Simulation summary

compound & space group & case & functional & density of electronic states g(E) within roughly 0.2 eV on either side of the Fermi level [states/eV per atom] \\
\hline
HfNbPtS$_{6}$ & #156 & +2% [11-20] uniaxial strain & SCAN+rVV10 & 0.267 \\